First-principles data

Crystal & Case & Method & Remark & Result \\
\hline
WHOF3 on the (110) surface of tungsten & - & rev-vdW-DF2 & some starts fell apart, so it may be short-lived & W-O bond length within the adsorbate 2.20 Å \\
reaction Ru(C2H5)Cp(CO)2* → Ru(cyclo[CCHCHCHCH])(C2H5)(CO)2* + H* on Ru(0001) precovered with 5.0 O per nm² & lateral cell area: 1.59 nm² & rev-vdW-DF2 & this method missed its lab check on clean surfaces' barriers & activation barrier from the adsorbed reactant 0.42 eV; energy of the transition state relative to the gas-phase reactant -1.76 eV; energy of the transition state less that on the clean surface, both relative to the gas 0.86 eV \\
the gas-phase dissociative ionization e⁻ + InH(OH2) → InH + H2O⁺ + 2 e⁻ & - & PBE0-D3(BJ)//ωB97X-D3(BJ) & not checked against measurements & thermochemical threshold energy at 0 K 12.68 eV \\
amorphous sp²-bonded BN & one Kr atom, at one cell's lowest site, centred 3.07 Å from the nearest atom of the undisturbed glass, closest contact Kr to B 3.14 Å & r2SCAN on r2SCAN+rVV10 geometries & not checked against measurements; the glass is a bond-switching model & solution energy (from the free gas, negative if bound) 0.08 eV \\
gas-phase GaF3 + Al(C2H5)3 ligand-exchange product complex before dissociation into Ga(C2H5)F2 and Al(C2H5)2F & calculated as a singlet & PW6B95-D3(BJ)//ωB97X-D3(BJ) & not checked against measurements & enthalpy at 298 K relative to the separated reactants -326.5 kJ/mol \\
third intermediate in the aqueous cleavage of the Si-O bond of SiF3-OSi(OSiH3)3 (a cluster model of SiO2) by F⁻ & 3 further explicit waters, etchant at 1 mol/L, associative path; at this point: adduct & B3LYP-D4/C-PCM & - & Si-O distance (bond to the leaving group) 1.990 Å \\
α-Al2O3 & oxygen divacancy, ground-state configuration in each charge state & DD-r2SCAN & not checked against measurements & transition level above valence band (+1/0) 5.51 eV; pressure coefficient of the transition level's height above the valence band (+1/0) -12 meV/GPa; pressure coefficient of the transition level's depth below the conduction band (+1/0) 62 meV/GPa \\
bare Pt(111) & one impact of a neutral 6.8 eV Xe atom, incident at 30° from the normal, on a line that passes 1.24 Å from Pt at the top and 1.32 Å from Pt at the top, slab at 0 K & r2SCAN molecular dynamics & not checked against measurements; one trajectory, not a mean & kinetic energy of the reflected Xe 3.37 eV; share of its energy that the reflected Xe keeps 49.5 %; exit angle of the reflected Xe (from the normal) 58 degrees; scattering angle of the reflected Xe (from its incident direction) 92 degrees \\
tetragonal (P42/nmc) HfO2 with Pb on 9.38% of the cation sites and compensating vacancies on 4.69% of the O sites & stress-free, one quasi-random Hf29Pb3O61 cell & r2SCAN+rVV10 & not checked against measurements; the tetragonal cell is distorted, and is tetragonal only on average & shortest edge of the pseudocubic cell 5.098 Å; middle edge of the pseudocubic cell 5.104 Å; longest edge of the pseudocubic cell 5.164 Å \\
adsorbate-free amorphous InGaZnO4 & etch step CH3Cl(g) → CH3 (on 1 O) + Cl (on 2 Zn) (CH3Cl breaking its C-Cl bond), A = 1.16 nm² per surface cell & r2SCAN+rVV10 & not checked against measurements; one patch of a glass that a learned potential made & adsorption energy before reaction (negative if bound) -1.01 eV; reaction energy (from the separated reactants to the product) -2.35 eV \\
the gas-phase reaction WO2I → WO2 + I & - & ωB97M-V//PBE0-D3(BJ) & not checked against measurements; spin-contaminated & reaction enthalpy at 298 K 318.3 kJ/mol \\
amorphous oxide with a metal composition of In:Ga:Zn = 3:1:2 & Ga atom (bonded to 4 O; 3.03 Å from the defect) at interstitial H (charge -1; as a hydroxyl; nearest metals Zn at 2.4 Å, Zn at 2.4 Å, In at 2.6 Å, In at 2.7 Å and In at 2.9 Å) & r²SCAN & such values missed their lab check; a learned potential made the glass; the structure isn't a minimum in HSE06; it may ionize in a larger cell; metals trap two of the electrons, and in HSE06 such forms are almost never as stable as charge +1; includes a lasting rearrangement of the glass; the sign means little, as η is near 1 & quadrupole coupling C_Q of ⁷¹Ga -11.3 MHz; field-gradient asymmetry η 0.98 \\
Si-I & substitutional Ga, q = -1, no scattering by free electrons or holes & HSE06 (partly with r2SCAN force constants) + T-matrix and Boltzmann transport & the same calculation in r2SCAN missed its lab check on dopants that give free carriers & lattice thermal conductivity at 300 K (1e17 defects/cm³) 174 W/(m K); lattice thermal conductivity at 300 K (1e18 defects/cm³) 170 W/(m K); lattice thermal conductivity at 300 K (1e19 defects/cm³) 152 W/(m K); lattice thermal conductivity at 300 K (1e20 defects/cm³) 102 W/(m K); lattice thermal conductivity at 300 K (1e21 defects/cm³) 44.4 W/(m K) \\
Mg replacing one Si atom in the outermost atomic layer of the Si-terminated (112) surface of tetragonal WSi2 & - & rev-vdW-DF2 & this method missed its lab check on pure metals & substitution energy (Mg taken from solid Mg, Si returned to solid Si) -0.46 eV; segregation energy (from the like site 4.4 Å deep, negative if this site is favored) -1.88 eV \\
(-111)-oriented monoclinic HfO2 after surface hydroxylation (2.3 × 10¹⁴ terminal and 2.3 × 10¹⁴ bridging OH groups/cm²) & surface Hf atom (bonded to 6 O, and to N of the adsorbate; 1.5 Å below the adsorbate-free surface's top heavy atom) beside intact adsorbed HfCp(NMe2)3, surface coverage 0.76 nm⁻² & r2SCAN on r2SCAN+rVV10 geometries & - & Bader charge of Hf (ground state) 2.67 e; Bader charge of Hf (with the core hole, counting its charge) 2.79 e \\
amorphous InZnO_x (In/Zn = 1/1) & O atom (bonded to 3 In; to 3 In and 1 Zn without the defect; 3.07 Å from the defect) at an O vacancy holding two H (charge +2; as one H on metal and a hydroxyl; the missing O was bonded to 2 In and 1 Zn; nearest metals Zn at 1.9 Å, In at 2.0 Å, In at 2.3 Å, In at 3.2 Å and In at 3.4 Å) & LAK on r2SCAN geometries & such values missed their lab check; a learned potential made the glass & quadrupole coupling C_Q of ¹⁷O 4.88 MHz \\